First-principles data

At the ωB97M-V/SMD//B3LYP-D4 level, F⁻ attack on the germanium model cluster GeH2(GeH3)-GeH3 with Ge–Ge bond rupture in aqueous solution (direct mechanism with no adduct intermediate, 2 additional explicit waters, etchant concentration 1 mol/L) (remark: this method missed its lab check; no saddle was found, so a constrained structure stands in for it) shows an electronic energy of the first transition state relative to the separated reactants (Ge-F forms and Ge-Ge breaks) of 77.9 kJ/mol and an E_elec of the Ge–O bond-forming transition state TS2 relative to the sum of the isolated reactant energies of 80.5 kJ/mol.
At the ωB97M-V/SMD//B3LYP-D4 level, the oxidation of the Si-Si bond in the silicon cluster model SiH(SiH3)F-SiH3 by aqueous H2O2/NH3 (3 extra explicit H2O, preassociated etchant at 1 mol/L, multistep oxidation) (remark: this method missed its lab check; no saddle was found, so a constrained structure stands in for it) shows an electronic energy change from the isolated reactants to the first TS (silicon–oxygen bond formation and hydrogen transfer) of -17.9 kJ/mol.
According to ωB97M-V/SMD//B3LYP-D4, the aqueous cleavage of the Si-O bond of SiH2(GeH3)-OH (a cluster model of SiGe) by HF2⁻ (3 further explicit waters, etchant at 1 mol/L, associative path) (remark: this method missed its lab check; no saddle was found, so a constrained structure stands in for it) has a ΔE‡_el (separated reactants → TS1, Si-F bond formation) of -3.3 kJ/mol and an E_elec(TS3, Si–O cleavage) − ΣE_elec(isolated reactants) of -30.6 kJ/mol.
According to ωB97M-V/SMD//B3LYP-D4, the Si–Si bond of the Si cluster SiHF2–SiH3 oxidized by aqueous H2O2 in the presence of F⁻ (3 extra explicit H2O, preassociated etchant at 1 mol/L, multistep oxidation) (remark: this method missed its lab check; no saddle was found, so a constrained structure stands in for it) has a ΔE‡_el (separated reactants → TS1, Si-O bond formation) of -30.1 kJ/mol.
According to ωB97M-V/SMD//B3LYP-D4, the aqueous cleavage of the Ge-Ge bond of Ge(GeH3)2(OH)-GeH3 (a cluster model of germanium) by HF with H3O⁺ (3 further explicit waters, etchant at 1 mol/L, its parts already together, associative path) (remark: this method missed its lab check; a structure keeps a stray imaginary mode) has an electronic energy change from the isolated reactants to the first TS (germanium–fluorine bond formation and hydrogen transfer) of -52.2 kJ/mol.